compound & system & theory & remark & result \\
\hline
C at the coincidence interface of Al(111) with Al2-terminated α-Al2O3(0001) & areal solute density 1/0.83 nm⁻², commensurate 3:1 surface cells, θ = 30°, ε(Al2O3) = 2.8%, 2.8% & RPBE & the same calculation in r2SCAN missed its lab check; an idealized interface, with no sites tried inside the Al2O3; the interface's composition is only metastable; a lower, rearranged form isn't counted; the fracture surfaces are metastable; the conductor would break within itself first; the functionals rank two forms differently & Rice-Wang strengthening energy per solute atom (positive = strengthening, negative = embrittling), solute remaining on the Al2O3 surface 0.00 eV \\
Ru atom at the Cu/Ta2N coincidence interface with Cu(111) parallel to Ta-terminated trigonal Ta2N(0001) & areal solute density 1/0.72 nm⁻², commensurate 13:9 surface cells, θ = 13.9°, ε(Ta2N) = -1.2%, -1.2% & RPBE & the same calculation in r2SCAN missed its lab check; an idealized interface, with no sites tried inside the Ta2N; the conductor would break within itself first & Rice-Wang strengthening energy per solute atom (positive = strengthening, negative = embrittling), solute remaining on the Ta2N surface -0.32 eV \\
Ru at the coincidence interface between Cu(111) and bcc Ta(110) & interfacial solute density of one atom per 0.78 nm², 14:10 surface cells in coincidence at 10.2°, tantalum layer strained by 3.1% and -2.7% & PBEsol & the same calculation in r2SCAN missed its lab check; an idealized interface, with no sites tried inside the Ta; the conductor would break within itself first & Rice-Wang strengthening energy per solute atom (positive = strengthening, negative = embrittling), solute remaining on the Ta surface 0.24 eV \\
C substituting for Si at the coincidence interface of Si-terminated CoSi2(111) with Ru(0001) & one solute atom per 0.86 nm², matched at 7:13 surface cells, rotated by 5.2°, Ru strained by 2% and 2% & RPBE & the same calculation in r2SCAN missed its lab check; an idealized interface, with no sites tried inside the Ru; the conductor would break within itself first & Rice-Wang strengthening energy per solute atom (positive = strengthening, negative = embrittling), solute remaining on the CoSi2 surface 0.34 eV \\
Zn at the coincidence interface of Cu(111) with O-terminated α-quartz SiO2(0001) & one solute atom per 0.66 nm², matched at 4:1 surface cells, rotated by 0°, SiO2 strained by 2.8% and 2.8% & RPBE & the same calculation in r2SCAN missed its lab check; an idealized interface, with no sites tried inside the SiO2; the conductor would break within itself first; the bare oxygen-rich face may have a lower form & Rice-Wang strengthening energy per solute atom (positive = strengthening, negative = embrittling), solute remaining on the Cu surface -0.11 eV \\
P substituting for Ir at the Σ3 (112)[1-10] symmetric tilt grain boundary in CsCl-type IrAl & one solute atom per 0.88 nm² & RPBE & not checked against measurements & change in ideal work of separation per segregant atom, Rice-Wang thermodynamic model, segregant at its most favourable site on either fracture surface (negative if embrittling) -3.41 eV \\
Mo substituting for Al at the Σ3 (112)[1-10] symmetric tilt grain boundary in CsCl-type RuAl & one solute atom per 0.87 nm² & RPBE & not checked against measurements & change in ideal work of separation per segregant atom, Rice-Wang thermodynamic model, segregant at its most favourable site on either fracture surface (negative if embrittling) 0.41 eV \\
hcp-Ru STGB (10-13)[1-210] with Cl solute & 1 solute atom per 0.67 nm² & PBEsol & only its sign in r2SCAN was checked against measurements & change in Griffith work of interfacial separation per solute atom (Rice-Wang, negative if embrittling), solute kept at the site where cleavage finds it -4.11 eV \\